First-principles data

Calculations on hexagonal Hf₃Ti₃CoSeS (P-6) with HSE06 yield an elastic constant C33 of 265.1 GPa, an elastic constant C44 of 111.0 GPa, a Poisson's ratio (Hill average) of 0.252, a longitudinal speed of sound in a polycrystal of 5.340 km/s, a transverse speed of sound in a polycrystal of 3.077 km/s and an elastic Debye temperature of 401.6 K.
With HSE06, we obtain for NbRu5PtAl5 (I-4m2) an elastic constant C33 of 422.8 GPa, an elastic constant C44 of 122.0 GPa, a Poisson's ratio (Hill average) of 0.263, a longitudinal speed of sound in a polycrystal of 6.600 km/s, a transverse speed of sound in a polycrystal of 3.740 km/s and an elastic Debye temperature of 518.2 K.